First-principles data

When a 2H-C layer 10 µm thick doped at 2×10¹⁵ cm⁻³ is calculated with VASP (PBE), the breakdown voltage is 2750 V and the electrons' drift velocity at breakdown is 1.52 10⁷ cm/s.

When BaO2Sr (P4/mmm) is calculated with r2SCAN, the density is 5.51 g/cm³, the energy above competing phases is 30 meV/atom and the cohesive energy is 5.22 eV/atom.

We ran our DFT code (r2SCAN) on Au on 2-plane ZnS on GaP(110) and found that its electron barrier is 1.64 eV.

When gallium-doped GeO2 with a dopant concentration of 10^18.3 cm⁻³, grown at 700 °C with anion share 0.9 and a hydrogen partial pressure of 10^−0.5 bar is calculated with VASP (PBEsol) (remark: hydrogen from H2 or its compound with the anion, whichever gives it the lower chemical potential), the acceptor level is 0.112 eV.

We ran r2SCAN on NbO5P (P4/n) and found that its mean surface energy of the equilibrium shape is 0.77 J/m², its elongation of the equilibrium shape is 1 and its formation energy of a 5 nm particle is -2.592 eV per atom.

When Br2O5Sc2Sr3 (I4/mmm) is calculated with DD-r2SCANH with spin-orbit coupling, the excess of the least direct gap over the band gap by DD-r2SCANH is 0.16 eV.

When a (11-20)-oriented AuGeK surface (P6_3/mmc) is calculated with PBE, the surface energy is 0.33 J/m2.

We ran r2SCAN on LaYSe2S (P21/m) and found that its density is 5.15 g/cm³, its energy above competing phases is -4 meV/atom and its cohesive energy is 5.57 eV/atom.

We ran r2SCAN on the V_O^{×} defect in BiNaO3 (R3c) (O-rich) and found that its formation energy is 1.10 eV.

We ran PBE on N5Ti4 (C2/m) and found that its computed band gap is 0.00 eV.

We ran VASP (r2SCAN) on InP with 2×10¹⁶ cm⁻³ Cd at +0.6% strain (remark: the next with an even envelope) and found that its splitting to the next level is 28.2 meV.

When the compound ZrN (B1) with nitrogen richness equal to 0.5 is calculated with VASP (PBEsol), the share of {100} facets is 99.1 %, the mean work function is 2.47 eV, the spread of the work function is 452 meV and the mean surface stress is 4.26 N/m.

When a (01-11)-oriented Cl12Ge3Y2 surface (P-3) is calculated with r2SCAN+D4 (remark: perhaps lowered by a distortion), the surface energy is 0.19 J/m2.

When AlBaInTe4 (P4/nbm) is calculated with r2SCAN+rVV10, the formation energy is -1.00 eV/atom.

When ATO-framework SiO2 at T = 335 K and P = 8 bar (20% Xe, balance Kr, regeneration at 0.02 bar) is calculated with VASP (PBE-D3), the working capacity is 0.658 mmol/g.

We ran r2SCAN on Rh2In2Pb (P-3m1) and found that its volume is 20.0 Å³/atom.

We ran HSE06 on LiO3Pa (R-3m) and found that its computed band gap is 5.02 eV.

When a (001)-oriented GaPPd5 surface (P4/mmm) is calculated with r2SCAN, the surface energy is 1.42 J/m2.

When PbHgCl6 (C2) is calculated with r2SCAN+rVV10, the volume is 27.6 Å³/atom.

When CsCl-type CaPd is calculated with r2SCAN+rVV10, the formation energy is -0.64 eV/atom.

We ran r2SCAN on SiC: 4H-SiC with 3 C and 1 O added, and 2 Si removed, structure 93a7b8 and found that its energy from the start is -7.57 eV.

When matlockite-type BaClF (P4/nmm) is calculated with vdW-DF-cx, the density is 4.67 g/cm³ and the energy above competing phases is -53 meV/atom. Experiment gives BaClF (P4/nmm) a density of 4.51 g/cm³ (tetragonal, 291 K).

We ran VASP (PBEsol) on Rh Σ5(310) with B and Zr and found that its boundary energy is -0.217 J/m², its work of separation is 5.00 J/m² and its boundary expansion is 1.24 Å.

When the Si(111) surface with 2/3 ML P and 1/3 ML CN is calculated with our DFT code (r2SCAN), the ionisation potential is 7.34 eV and the electron affinity is 6.58 eV.